First-principles data

We ran r2SCAN+U on FeO in C2/m and found that its scattering efficiency of the strongest Raman line is 0 ×10⁻⁹ per cm per sr and its Raman scattering efficiency integrated over the whole spectrum is 0 ×10⁻⁹ per cm per sr.